PET-OMAD-S (machine-learned potential) predicts that tetragonal ordered Cd$_{0.5}$Zn$_{0.5}$Te (P$\bar{4}$m2) has a second-order elastic constant C$_{44}$ of 23.76 GPa, a Poisson's ratio (Hill) of 0.324, a polycrystalline longitudinal elastic wave velocity v$_{l}$ of 3.381 km s⁻¹, a speed of sound (shear waves, polycrystal) of 1.726 km s⁻¹ and an elastic Debye temperature θ$_{D}$ of 183.3 K.